Compound & Space group & Case & Theory & Remark & Surface energy [J/m^2] \\
\hline
ReB2-type B2W & P63/mmc & (10-10) face, 5.0 Å film & r2SCAN meta-GGA & - & 2.73 \\
Cs2I3K & P-3m1 & (11-20) face, 10.5 Å film & r²SCAN+SOC & doubtful: it includes the strain energy of another functional's geometry & 0.16 \\
Ni5Pt3 & R3m & (11-20) face, 4.0 Å film & r2SCAN meta-GGA & doubtful: it includes the strain energy of another functional's geometry & 2.17 \\
C49 Si2Zr & - & (100) face, 9.2 Å film & PET-OMAD-S (machine-learned potential) & - & 1.97 \\
NiPt3 & Pmmm & (110) face, 6.6 Å film & HSE12 & doubtful: it includes the strain energy of another functional's geometry & 1.42 \\
CaRuO3 & R-3c & (11-20) surface, 8.2 Å film & DFT (PBEsol) & - & 1.24 \\
CdISbSe2 & C2/m & (110) face, 7.9 Å film & rVV10+SOC & doubtful: it includes the strain energy of another functional's geometry & 0.35 \\
As2In5PSb2 & I-4m2 & (100) face, 4.4 Å film & DFT-LDA & doubtful: it includes the strain energy of another functional's geometry & 0.52 \\
beta-GeN2Sr2 & - & (110) face, 9.7 Å film & rev-vdW-DF2 & doubtful: it includes the strain energy of another functional's geometry & 0.92 \\
CdHgS2 & Pmc21 & (010) face, 14.3 Å film & r2SCAN meta-GGA & - & 0.23 \\
Hf3MgN & Cmcm & (110) face, 9.4 Å film & DFT (PBEsol) & - & 2.26 \\
NiPd2Sc4Zn & R-3m & (11-20) face, 4.6 Å film & optPBE-vdW & doubtful: it includes the strain energy of another functional's geometry & 1.26 \\
Y3Rh2NiIn3 & P-62m & (10-10) surface, 6.4 Å film & DFT (PBEsol) & - & 1.49 \\
Co4NiPd2 & R3m & (11-20) face, 6.4 Å film & DFT (PBEsol) & - & 2.20 \\
Nb2Ti & I4/mmm & (110) face, 11.5 Å film & HSE06 hybrid DFT & doubtful: it includes the strain energy of another functional's geometry & 2.07 \\
Bi2La2PSc2 & I4/mmm & (100) face, 4.8 Å film & HSE06 hybrid DFT & doubtful: it includes the strain energy of another functional's geometry & 0.79 \\
BrK3O & P4/mbm & (100) face, 18.2 Å film & SevenNet-0 (machine-learned potential) & - & 0.19 \\
As3Ca2Pd6 & P-62m & (10-10) face, 18.9 Å film & HSE06 hybrid DFT & doubtful: it includes the strain energy of another functional's geometry & 0.88 \\
AlAs3In4P2 & Cm & (010) face, 6.3 Å film & r2SCAN meta-GGA & - & 0.72 \\
CTe2Y4 & C2/m & (001) face, 14.6 Å film & r2SCAN meta-GGA & - & 0.54 \\
V2Rh3 & Immm & (010) surface, 7.1 Å film & HISS & doubtful: it includes the strain energy of another functional's geometry & 2.82 \\
CNTa2 & Cmc21 & (110) face, 4.1 Å film & PET-OMat-S (machine-learned potential) & - & 2.46 \\
Rb2Cd2OSe2 & C2/m & (010) surface, 6.4 Å film & MACE-MPA-0 (machine-learned potential) & - & 0.38 \\
Au5Cu & Cmmm & (100) face, 9.8 Å film & HSE06 hybrid DFT & doubtful: it includes the strain energy of another functional's geometry & 1.06 \\